First-principles data

Calculations on the gas-phase oxidative addition Rh(EtCp) + H2 → RhH2(EtCp) with CCSD(T)//ωB97X-D3(BJ) (remark: the same calculation in ωB97M-V missed its lab check on transition metals' reaction enthalpies) yield a ΔH_rxn at 298 K of -142.1 kJ mol⁻¹.
Calculations on the gas-phase reaction Al(C2H5)2(EtCp) → Al(C2H5)2(CH3) + cyclo[C(CH2)CHCHCHCH] with optB88-vdW//PBE0-D3(BJ) (remark: not checked against measurements) yield an enthalpy of reaction at 298 K of 137.1 kJ mol⁻¹.